Simulation summary

BaTiO₃ [P4mm], tetragonal perovskite cell, (010) plane sheared in [101], only that shear stress nonzero by DFT-r2SCAN (remark: in r2SCAN the structure is unstable, or nearly so, even before it's strained; the structure may change to another form before the highest stress; past the peak, where the crystal may have given way) → volumetric strain at a shear strain of 36.8% 10.6 %
a CuInP2S6-type monolayer of AgSbP2Se6, in a form that is antipolar, with alternate rows of cells reversed, on the polar form's lattice by DFT (LDA) (remark: not checked against measurements) → total energy referenced to the polar configuration 42.2 meV per 10-atom cell